1. AcFeO$_{6}$Pu (P312, #149): r²SCAN+U Fe–O nearest-neighbor distance 2.03 Å, Pu–O nearest-neighbor distance 2.06 Å, Ac–O nearest-neighbor distance 2.54 Å
2. C$_{16}$H$_{13}$N$_{3}$O (Pc, #7): r²SCAN+rVV10 H–N nearest-neighbor distance 1.02 Å, C–H nearest-neighbor distance 1.08 Å, C–O nearest-neighbor distance 1.24 Å, C–N nearest-neighbor distance 1.31 Å, C–C nearest-neighbor distance 1.37 Å
3. CsTlCoBr4 (P21/m): r²SCAN+U+rVV10 Co–Br nearest-neighbor distance 2.40 Å, Tl–Br nearest-neighbor distance 3.27 Å, Cs–Br nearest-neighbor distance 3.53 Å
4. CrNa$_{3}$Np$_{2}$S$_{6}$ (C2/m, #12): r²SCAN Cr–S nearest-neighbor distance 2.51 Å, Np–S nearest-neighbor distance 2.77 Å, Na–S nearest-neighbor distance 2.84 Å